{"formula": "YScSi2O7", "sg": "C2", "case": "(001) biaxial strain, ε = -1%", "xc": "GGA-PBE", "longest distance from Sc to its first shell of neighbours [Å]": 2.167, "strain normal to the (001) plane [%]": 1.043}